First-principles data

gas-phase dissociation TeHMe⁻ (in loosely held pieces) → TeH + CH3⁻; ωB97M-V//ωB97X-D3(BJ) (remark: not checked against measurements; the ion is at best metastable); dissociation energy at 0 K: 2.01 eV
gas-phase reaction SbH2Cl⁻ → SbHCl⁻ + H; ωB97M-V//ωB97X-D3(BJ) (remark: not checked against measurements); dissociation energy at 0 K: 1.98 eV
gas-phase dissociation Si(NMe2)2(OMe)⁻ → Si(NMe2)2 + OCH3⁻; ωB97M-V//ωB97X-D3(BJ) (remark: not checked against measurements); dissociation energy at 0 K: 2.47 eV
the gas-phase dissociation Si(CH2Ph)(OMe)3⁺ → Si(CH2Ph)(OMe)2 + OCH3⁺ (rearranged); ωB97M-V//ωB97X-D3(BJ) (remark: not checked against measurements); dissociation energy at 0 K: 4.47 eV